Computed values

DFT-HSE06 run on ordered Si₀.₅Ge₀.₂₅Sn₀.₂₅ (P3m1, No. 156), (101̄0) plane strained biaxially by -3% finished: density of states within about 0.2 eV of the Fermi level = 0.082 states/eV per atom
DFT-PBEsol run on B2PAs (P-4m2), at 16 GPa (remark: doubtful) finished: mean electronic relative permittivity = 9.608, long-wavelength refractive index (mean over directions) = 3.100
r²SCAN+D3(BJ) run on ordered In₀.₅Ga₀.₅S₀.₂₅Te₀.₇₅ (P3m1, No. 156) finished: volume = 30.7 Å³/atom
DFT-PBEsol run on silver tantalate (C2/m, No. 12), (010) plane strained biaxially by -0.8% finished: energy relative to the unstrained cell = 1.013 meV/atom, mean in-plane stress, positive in tension = -1.420 GPa
DFT-r2SCAN run on TaNiO₄ (F222, No. 22), in the unit cell of FeTaO₄ finished: density of states within about 0.4 eV of the Fermi level = 0.383 states/eV per atom, highest zone-centre vibration of the computed cell = 896.9 cm⁻¹, largest spin moment on one atom = 1.170 μB
r²SCAN+D3(BJ) run on Sc3Y2GaN6 (P-6m2) finished: lowest optical phonon at the zone centre (negative if imaginary) = 36.45 cm⁻¹, mean electronic relative permittivity = 6.679, long-wavelength refractive index (mean over directions) = 2.584
DFT-r2SCAN run on ZnIrBa₂O₆ (Fm3̄m, No. 225), under 12 GPa pressure (remark: not the ground state) finished: largest spin moment on one atom = 1.286 μB
DFT-PBEsol run on AgNiCo (I4mm, No. 107) finished: energy of formation = 0.24 eV/atom
GW (G0W0 from PBE) run on Sc2AlN3 (C2/m), on the lattice of Sc2GaN3 finished: computed smallest direct gap = 2.377 eV
DFT-HSE06 run on Y3SnSb4 (Pm-3m) (remark: doubtful: it includes the strain energy of another functional's geometry) finished: energy of mixing from SnSb and YSb in the Fm-3m structure = 64.51 meV/atom
DFT-PBEsol run on K₄HClBr₂ (P2/m, No. 10) finished: lowest optical phonon at the zone centre (negative if imaginary) = 44.83 cm⁻¹, mean electronic relative permittivity = 2.616, long-wavelength refractive index (mean over directions) = 1.617
vdW-DF3-opt1 run on Nb₂TaGe₆ (C222, No. 21) finished: volume = 16.0 Å³/atom